compound	space group	system	theory	hydrolysis energy (forming H₂Te) [eV per H₂O]
AgLi₃Te₂	Cmcm, #63	anion: Te	r²SCAN	-0.01